FeMnMoZn in F$\bar{4}$3m, ε$_{biax}$ = -1.5% in the (001) plane | PBEsol | volume 12.0 Å³/atom